| formula | space group | system | theory | remark | result |
|---|---|---|---|---|---|
| quartz (SiO<sub>2</sub>) | P3<sub>2</sub>21, No. 154 | interstitial Cu atom, net spin moment: 0 μB for charge +1, 1 μB for charge 0 | r2SCAN | one charge is never the lowest (negative U); one vibration describes it poorly; such values missed their lab check | HR factor, q = +1, starting at the q = 0 geometry 130; 1D effective phonon energy ħΩ, charge +1, +1/0 CCD 20 meV; 1D effective phonon energy ħΩ, charge 0, +1/0 CCD 17 meV; PL band width W(0 K) for hole capture by the 0 state 0.61 eV |
| m-HfO<sub>2</sub> | - | substitutional As on the Hf site, net spin moment: 0 μB for charge -3, 1 μB for charge -4 | HSE06 | one charge is never the lowest (negative U); the same atoms are lower as another defect; a lower electronic state was found; it has rearranged away from the named sites; one vibration describes it poorly; from an extrapolated curve; such values missed their lab check | HR factor, q = -4, starting at the q = -3 geometry 120 |